We ran LAK on r2SCAN geometries on an In atom (neighbours O at 2.08, 2.09, 2.17, 2.18 and 2.23 Å; nearest metal Ga at 2.96 Å; 4.73 Å from the defect) at an O vacancy holding one H (charge 0; as H on metal; the missing O was bonded to 3 In and 1 Ga; nearest metals In at 1.9 Å, Zn at 2.1 Å, In at 2.3 Å, Ga at 3.0 Å and Ga at 3.5 Å) in low-density a-InGaZnO4 model with ρ = 5.53 g·cm⁻³ (remark: not checked against measurements; a learned potential made the glass; the isotropic part lacks core polarization; this form is never the stable one in HSE06) and found that its ¹¹⁵In Fermi contact hyperfine coupling is 111 MHz, its A_min(¹¹⁵In) (hyperfine principal value of smallest magnitude) is 108 MHz, its principal hyperfine parameter Aii of ¹¹⁵In (second largest in magnitude) is 109 MHz and its principal ¹¹⁵In hyperfine coupling constant of greatest magnitude is 115 MHz.